First-principles data

transition-state theory on HSE06-D3(BJ)//r2SCAN+rVV10 with a ωB97M-V cluster correction predicts that the etch step (*O)3SiF + HF(g) + H2O(g) → (*O)2SiF2 + *OH + H2O(g) (HF breaking the Si-O back bond, with H2O as the proton's relay; biaxially strained by +2%) on α-cristobalite SiO2(101) with 4.9 single silanols per nm² (1.70 nm² cell) (remark: r2SCAN+rVV10 missed its lab check on barriers; a higher saddle may lie on the way; a lower path may exist) has a log10 of the rate constant of crossing the barrier in s⁻¹ (from the adsorbed state, 25 °C) of -9.7, a log10 of the rate constant of crossing the barrier in s⁻¹ (from the adsorbed state, 250 °C) of -0.8 and a log10 of the rate constant of crossing the barrier in s⁻¹ (from the adsorbed state, 600 °C) of 3.9.